First-principles data

1. Mo vacancy near the interface of h-BN on monolayer MoS2, 3.1 Å into the monolayer MoS2 from interface 2, at a site bonded to 6 S: HSE06+D3(BJ) (remark: one site in one model; the carrier is trapped on other atoms nearby; this method missed its lab check) A_iso(95Mo) of the atom with the highest spin population, q = -3 30.9 MHz